LaIr2PdAl4 in R-3m, (10-10) surface, 4.9 Å film
functional: DFT-PBEsol
E_surf: 1.54 J m-2

NaInSi2O6 in C2/c, (001) surface, 10.3 Å film
functional: r2SCAN+D3(BJ)+SOC
remark: doubtful: it includes the strain energy of another functional's geometry
E_surf: 1.57 J m-2

MgYPt₂ (110) surface in P4/mmm, #123, film thickness 9.8 Å
functional: HSE12+SOC
remark: doubtful: it includes the strain energy of another functional's geometry
E_surf: 1.12 J m-2

Ta₃V₃Rh₂ (101̄0) surface in R32, #155, film thickness 10.0 Å
functional: r2SCAN+SOC
remark: doubtful: it includes the strain energy of another functional's geometry
E_surf: 3.02 J m-2

Hf₄ZrCo₅ (110) surface in P4/mmm, #123, film thickness 6.6 Å
functional: hybrid DFT (HSE06)
remark: doubtful: it includes the strain energy of another functional's geometry
E_surf: 2.34 J m-2

CaZn₃Ga (100) surface in I4mm, #107, film thickness 8.3 Å
functional: MACE-MPA-0 (machine-learned potential)
E_surf: 0.83 J m-2

LaNi₉In₂ (100) surface in P4/mbm, #127, film thickness 12.3 Å
functional: hybrid DFT (HSE06)
remark: doubtful: it includes the strain energy of another functional's geometry
E_surf: 1.30 J m-2

Zr6B2CS3 in C2/m, (100) surface, 7.5 Å film
functional: PET-OMat-S (machine-learned potential)
E_surf: 1.08 J m-2

AuInBi (112̄0) surface in P3m1, #156, film thickness 9.4 Å
functional: BEEF-vdW
remark: doubtful: it includes the strain energy of another functional's geometry
E_surf: 0.40 J m-2

ZrFeSb (112̄0) surface in P6₃mc, #186, film thickness 6.5 Å
functional: DFT (r2SCAN)
remark: doubtful
E_surf: 1.31 J m-2

HgZn₂S₃ (100) surface in Imm2, #44, film thickness 3.9 Å
functional: DFT (r2SCAN)
E_surf: 0.33 J m-2

Bi₂S₂Se (010) surface in Immm, #71, film thickness 8.3 Å
functional: DFT-PBEsol
E_surf: 0.29 J m-2

NpPt (010) surface in Cmcm, #63, film thickness 5.1 Å
functional: DFT (r2SCAN)
remark: doubtful: it includes the strain energy of another functional's geometry
E_surf: 0.97 J m-2

FeIr₂Ni (100) surface in I4̄m2, #119, film thickness 5.5 Å
functional: DFT-PBEsol
E_surf: 2.99 J m-2

Hf₃SiN (110) surface in Cmcm, #63, film thickness 9.6 Å
functional: hybrid DFT (HSE06)
remark: doubtful: it includes the strain energy of another functional's geometry
E_surf: 2.41 J m-2

Sc3PtGa2Al3 in P-62m, (10-10) surface, 17.3 Å film
functional: DFT-PBEsol
E_surf: 1.78 J m-2

Ta₃Ru₄Al (112̄0) surface in R3̄m, #166, film thickness 8.7 Å
functional: DFT-PBEsol
E_surf: 2.46 J m-2

Mg2SSe in I-42d, (110) surface, 8.2 Å film
functional: PET-MAD-S 1.6 (machine-learned potential)
E_surf: 0.61 J m-2

Nb₈Ge (110) surface in Fmmm, #69, film thickness 8.3 Å
functional: r2SCAN+rVV10
E_surf: 2.54 J m-2

cobalt sulfarsenide (010) surface in Pmn2₁, #31, film thickness 4.5 Å
functional: r2SCAN+SOC
remark: doubtful: it includes the strain energy of another functional's geometry
E_surf: 1.89 J m-2

Y₂ZnIn (110) surface in Fm3̄m, #225, film thickness 7.7 Å
functional: r2SCAN+SOC
E_surf: 1.06 J m-2

Ti2As in Pnma, (001) surface, 4.1 Å film
functional: r2SCAN+SOC
remark: doubtful: it includes the strain energy of another functional's geometry
E_surf: 1.91 J m-2

SrAuAg (110) surface in Pnma, #62, film thickness 6.0 Å
functional: DFT-PBEsol
E_surf: 0.88 J m-2

Pd₆Ge₂As (101̄0) surface in P6̄2m, #189, film thickness 17.8 Å
functional: PET-OMat-S (machine-learned potential)
E_surf: 1.17 J m-2